Crystal & Symmetry & Case & Method & Remark & Result \\
\hline
amorphous indium-zinc oxide (1:3 In:Zn) & - & Zn atom (bonded to 4 O at 1.89 to 2.07 Å), defect-free, quenched sample 7 & HSE06 on r²SCAN geometries & such values missed their lab check; a learned potential made the glass & quadrupole coupling C_Q of ⁶⁷Zn -22.5 MHz \\
polar o-Hf0.5Zr0.5O2 with 12.5% of the cations replaced by Ga and 3.12% of the O sites left vacant as compensation & - & (001) film at 0% biaxial strain, one quasi-random Hf14Zr14Ga4O62 cell, uniform polarization reversal with oxygen crossing the cation planes, through Pbcm & r²SCAN+rVV10 & this method missed its lab check; includes an atom's hop to another site; real films switch at far lower fields & intrinsic coercive field from the path's steepest slope (forward) 17.4 MV/cm; intrinsic coercive field from the path's steepest slope (backward) 13.5 MV/cm \\
α-quartz SiO2(0001) with 9.7 geminal silanols per nm² & - & band of the symmetric Si-O stretch of OH bonded to Si (2 modes per cell) at the reacting site before the step O-H* + HfCl4 → O-HfCl3* + HCl, 1.4 nm² cell & DFT-PBEsol & not checked against measurements; less sure, as it couples to atoms that were held; rough, from few k-points & infrared intensity (per cell, summed over both in-plane directions) 170 km/mol \\
galena (PbS) & Fm-3m & Re on the Pb site & r²SCAN+rVV10 & - & distance from the Re atom to its nearest neighbour, S (charge +2) 2.47 Å; displacement of the Re atom from the lattice site (charge +2) 0.00 Å \\
monoclinic HfO2 & P21/c & Si on Hf's site next to interstitial Cu, charge +2, spin 1/2, about C1 symmetry & PBEsol on HSE06 geometries & - & net spin on all the Cu atoms 0.53 electrons; net spin on all the Hf atoms 0.00 electrons; net spin on all the O atoms 0.47 electrons; net spin on all the Si atoms 0.00 electrons \\
a 3-atom Pd cluster on bare C54-TiSi2(001) & - & lowest form found, including any reaction with the surface & r²SCAN+rVV10 & may include a change of the surface itself; it reacts with the surface, and a lower structure may well be missing; the thin slab distorts; the surface is metastable, as it has a lower form & shortest Pd-Pd distance within the cluster 2.99 Å; shortest distance to a surface Si atom 2.28 Å; net Bader charge on the cluster -2.51 e; net Hirshfeld spin moment on the cluster 0.0 μB; adhesion energy against the free cluster frozen in this shape (positive if bound) 14.12 eV \\
pristine GaAs(001) c(4×4)β & - & reaction SbH3(g) → SbH2* + H* (dissociative adsorption) at the two atoms of one dimer (bare As and bare As), the dimer is the middle one of its block, 1.28 nm² cell & RPBE//r²SCAN+rVV10 & r2SCAN+rVV10 missed its lab check on barriers & activation barrier (from the adsorbed state) 1.25 eV; transition-state energy (relative to the separated reactants) 1.41 eV; overall barrier (largest rise from any state to a later one) 1.41 eV \\
N_O near the Al2SiO5/GaN(0001) interface & - & 0.8 Å into the amorphous Al2SiO5 from interface 1, the Ga face, (0001), of GaN against Al2SiO5, at a site bonded to 2 Al + 1 Ga & DFT-HSE06 & one site in one model & net spin moment (charge state +2) 1 μB; length of the N atom's shortest bond, to O (charge state +2) 1.385 Å; intrinsic atomic orbital (IAO) charge of the N atom (charge state +2) -0.30 e; largest Hirshfeld spin of one atom, on N (charge state +2) 0.64 μB \\